Calculated properties

| compound | symmetry | system | theory | net magnetic moment [μB per atom] |
|---|---|---|---|---|
| Co2AgPd | P-6m2 | -0.8% uniaxial strain along [1-100] | DFT-PBE | 0.97 |